Calculated properties

compound & theory & remark & result \\
\hline
TeO2 on MoTe2 & r2SCAN+rVV10 with HSE06 band edges & this method failed a lab check: barrier for holes & valence-band edge of MoTe₂ above that of TeO₂ 1.568 eV \\
cubic ErSb (100) deposited on hexagonal MoS₂ (0001) & r2SCAN+rVV10 & this method failed a lab check: work of separation & separation work 0.40 J m-2 \\
cubic ScAl₃ (100) deposited on tetragonal GeO₂ (100) & r2SCAN+rVV10 & - & shortest nearest-neighbor distance across the interface 1.77 Å; interface dipole barrier -1.79 eV \\
tetragonal HfO₂ (100) (distorted by relaxation) deposited on tetragonal TiAl (101) & r2SCAN+rVV10 & this method missed its lab check & out-of-plane high-frequency dielectric constant of the film 4.89 \\